Calculated properties

1. aqueous [Ce(H3SiO4)(H2O)7]³⁺, square antiprismatic, singlet, ligand bound by 1 O, protonated at O ×3; ligand, in any protonation state: silicate: ωB97M-V/SMD//B3LYP-D4 with no outer waters net atomic charge of cerium from intrinsic atomic orbitals 1.53 e, H$_3$SiO$_4$ ligand charge (IAO) -0.13 e, average net charge per water ligand from IAO population analysis 0.23 e, max q$_{IAO}$(H) 0.442 e
2. [Ce(NO$_3$)(H$_2$O)$_8$]2+ (solvent: water), capped square antiprismatic, doublet, ligand bound by 1 O; ligand, in any protonation state: nitrate: ωB97M-V/SMD//B3LYP-D4 with no outer waters net atomic charge of cerium from intrinsic atomic orbitals 1.50 e, NO$_3$ ligand charge (IAO) -0.75 e, average net charge per water ligand from IAO population analysis 0.16 e, max q$_{IAO}$(H) 0.428 e, spin density condensed to the cerium atom 1.01
3. [Ce(C$_2$O$_4$)(H$_2$O)$_6$]2+ (solvent: water), square antiprismatic, singlet, ligand bound by 2 carboxyl O; ligand, in any protonation state: oxalate: ωB97M-V/SMD//B3LYP-D4 with no outer waters net atomic charge of cerium from intrinsic atomic orbitals 1.55 e, intrinsic atomic orbital charge on the oxalate ligand -1.00 e, average net charge per water ligand from IAO population analysis 0.24 e, max q$_{IAO}$(H) 0.443 e
4. CeF₄(H₂O)₂⁻ (aq), distorted octahedron, spin multiplicity 2: ωB97M-V/SMD//B3LYP-D4 with no outer waters net atomic charge of cerium from intrinsic atomic orbitals 1.42 e, average intrinsic atomic orbital (IAO) charge per F ligand -0.64 e, average net charge per water ligand from IAO population analysis 0.07 e, max q$_{IAO}$(H) 0.418 e, spin density condensed to the cerium atom 1.01
5. [Ce(C$_{10}$H$_{12}$N$_2$O$_8$)(H$_2$O)$_2$]⁻ in aqueous solution, distorted dodecahedral, doublet, ligand bound by 2 amine N and 4 carboxyl O; ligand, in any protonation state: ethylenediaminetetraacetate: ωB97M-V/SMD//B3LYP-D4 with no outer waters net atomic charge of cerium from intrinsic atomic orbitals 1.34 e, intrinsic atomic orbital charge on the ethylenediaminetetraacetate ligand -2.63 e, average net charge per water ligand from IAO population analysis 0.15 e, max q$_{IAO}$(H) 0.426 e, spin density condensed to the cerium atom 1.01
6. [Ce(C$_2$H$_4$O$_2$)(OH)(H$_2$O)$_7$]³⁺(aq), capped square antiprismatic, singlet, ligand bound by 1 carboxyl O, protonated at carboxyl O; ligand, in any protonation state: acetate: ωB97M-V/SMD//B3LYP-D4 with no outer waters net atomic charge of cerium from intrinsic atomic orbitals 1.45 e, intrinsic atomic orbital charge on the acetate ligand 0.19 e, average net charge per water ligand from IAO population analysis 0.21 e, net IAO charge on coordinated hydroxide -0.14 e, max q$_{IAO}$(H) 0.443 e
7. aqueous [Ce(C6H5O2)(H2O)7]²⁺, capped square antiprismatic, doublet, ligand bound by 1 phenolic O and 1 phenolic OH, protonated at coordinated phenolic O; ligand, in any protonation state: catecholate: ωB97M-V/SMD//B3LYP-D4 with no outer waters net atomic charge of cerium from intrinsic atomic orbitals 1.43 e, intrinsic atomic orbital charge on the catecholate ligand -0.48 e, average net charge per water ligand from IAO population analysis 0.15 e, max q$_{IAO}$(H) 0.428 e, spin density condensed to the cerium atom 1.01
8. [CeCl(OH)(H$_2$O)$_6$]2+ (solvent: water), spin singlet, dodecahedral coordination: ωB97M-V/SMD//B3LYP-D4 with no outer waters net atomic charge of cerium from intrinsic atomic orbitals 1.32 e, IAO atomic charge of the chlorine ligand -0.44 e, average net charge per water ligand from IAO population analysis 0.21 e, net IAO charge on coordinated hydroxide -0.15 e, max q$_{IAO}$(H) 0.438 e
9. aqueous [Ce(C2H6O7P2)(H2O)7]²⁺, tricapped trigonal prismatic, singlet, ligand bound by 2 phosphoryl O, protonated at alcohol O and phosphoryl O ×2; ligand, in any protonation state: 1-hydroxyethane-1,1-diphosphonate: ωB97M-V/SMD//B3LYP-D4 with no outer waters net atomic charge of cerium from intrinsic atomic orbitals 1.42 e, intrinsic atomic orbital charge on the 1-hydroxyethane-1,1-diphosphonate ligand -0.84 e, average net charge per water ligand from IAO population analysis 0.20 e, max q$_{IAO}$(H) 0.443 e
10. neutral complex [Ce(C$_6$H$_4$O$_2$)(OH)(H$_2$O)$_4$] in water, distorted pentagonal bipyramidal, doublet, ligand bound by 2 phenolic O; ligand, in any protonation state: catecholate: ωB97M-V/SMD//B3LYP-D4 with no outer waters net atomic charge of cerium from intrinsic atomic orbitals 1.38 e, intrinsic atomic orbital charge on the catecholate ligand -1.29 e, average net charge per water ligand from IAO population analysis 0.11 e, net IAO charge on coordinated hydroxide -0.54 e, max q$_{IAO}$(H) 0.426 e, spin density condensed to the cerium atom 1.01
11. [Ce(OH)(H$_2$O)$_7$]³⁺(aq), spin singlet, dodecahedral coordination: ωB97M-V/SMD//B3LYP-D4 with no outer waters net atomic charge of cerium from intrinsic atomic orbitals 1.51 e, average net charge per water ligand from IAO population analysis 0.23 e, net IAO charge on coordinated hydroxide -0.12 e, max q$_{IAO}$(H) 0.441 e
12. aqueous species Ce(C$_3$H$_2$O$_4$)(H$_2$O)$_8$⁺, tricapped trigonal prismatic, doublet, ligand bound by 1 carboxyl O; ligand, in any protonation state: malonate: ωB97M-V/SMD//B3LYP-D4 with no outer waters net atomic charge of cerium from intrinsic atomic orbitals 1.46 e, intrinsic atomic orbital charge on the malonate ligand -1.48 e, average net charge per water ligand from IAO population analysis 0.13 e, max q$_{IAO}$(H) 0.427 e, spin density condensed to the cerium atom 1.01